{"formula": "GaBN2", "sg": "R3m, No. 160", "case": "(11-20) surface plane, film 7.2 angstroms in thickness", "xc": "DFT (PBEsol)", "surface energy σ [J/m2]": 1.04}
{"formula": "PtNiGeSi", "sg": "P21/m, No. 11", "case": "(010) surface plane, film 5.4 angstroms in thickness", "xc": "DFT (PBE)", "workfunction [eV]": 4.69}
{"formula": "manganese mercury sulfide (Mn2HgS3)", "sg": "Imm2, No. 44", "case": "(100) surface plane, film 6.1 angstroms in thickness", "xc": "revPBE", "remark": "doubtful: it includes the strain energy of another functional's geometry", "surface energy σ [J/m2]": 0.42}
{"formula": "Ni-Cu compound NiCu2", "sg": "C2/m, No. 12", "case": "(100) surface plane, film 11.4 angstroms in thickness", "xc": "DFT (PBE)", "surface energy σ [J/m2]": 1.95}
{"formula": "hexagonal WSi2", "sg": "P6422", "observed": "WSi2 (I4/mmm): formation enthalpy = -91.8 kJ/mol", "xc": "rVV10", "remark": "doubtful: it includes the strain energy of another functional's geometry", "formation energy per atom [eV atom⁻¹]": -0.12}
{"formula": "monoclinic ZrO2", "sg": "P21/c", "case": "(001) surface, 10.6 Å film", "observed": "ZrO2 (monoclinic, P21/c): mean surface energy = 2.9 J/m² (surface enthalpy, hydrated surface, averaged over facets, calorimetry on nanoparticles)", "xc": "DFT (PBE)", "surface energy σ [J/m2]": 1.20}
{"formula": "ordered ScIn0.5Al0.5O3", "sg": "R3, No. 146", "case": "substitutional lead impurity at the aluminum site, 1/4 substitution", "xc": "DFT (PBEsol)", "remark": "doubtful", "calculated largest eigenvalue gap in the neighborhood of the Fermi level [eV]": 1.673}
{"formula": "sodium zinc hafnium oxide (Na2ZnHfO4)", "sg": "C2/m, No. 12", "xc": "DFT-LDA", "calculated electronic band gap [eV]": 2.86}